DFT results

According to r2SCAN+rVV10, RuSbTe4 (No. 194) (remark: the magnetic order is undecided) has a net spin moment of 0.07 μ_B/atom.

At the r2SCAN+rVV10 level, Cu2Se3 (P2/m) shows a net spin moment of 0.00 μ_B/atom.

According to r²SCAN, Ti3B (No. 11) has a net spin moment of 0.00 μ_B/atom.

According to r2SCAN+rVV10, HgCdTeSe (No. 25) has a net spin moment of 0.00 μ_B/atom.

At the r²SCAN level, Y2ThFe4Rh2Ge2Si4 (No. 139) shows a net spin moment of 0.70 μ_B/atom.

According to r2SCAN+rVV10, CuTaWO7 (No. 1) has a net spin moment of 0.03 μ_B/atom.

According to r2SCAN+rVV10, Na2VMnH6 (P4/mnc) has a net spin moment of 0.00 μ_B/atom.

At the r²SCAN level, Al2Ge2O7 (P2/m) shows a net spin moment of 0.00 μ_B/atom.

At the r2SCAN+rVV10 level, Ba3Bi2 (R-3c) shows a net spin moment of 0.00 μ_B/atom.

According to r²SCAN, ScSiTe3 (R-3) has a net spin moment of 0.00 μ_B/atom.

At the r²SCAN level, TiWN2 (P63/mmc) shows a net spin moment of 0.00 μ_B/atom.

According to r²SCAN, Ti3CrFe2N (No. 227) has a net spin moment of 0.02 μ_B/atom.